hybrid DFT (HSE06) predicts that the v$_{\mathrm{O}}$–Y$_{\mathrm{La}}$ center in A-type lanthanum oxide (charge -1, spin 1/2, on the O site with 6 La at a mean 2.73 Å, about C1 symmetry, nucleus: La with 7 O at 2.31 to 2.76 Å, 6.74 Å from the atom with the most spin) (remark: this charge is never the stable one; the defect's images may have set the spin's place; the isotropic part lacks core polarization) has a ¹³⁹La A-tensor principal component (smallest in magnitude) of 17.1 MHz, a ¹³⁹La A-tensor principal component (intermediate in magnitude) of 17.7 MHz and a principal ¹³⁹La hyperfine coupling of largest magnitude of 18.3 MHz.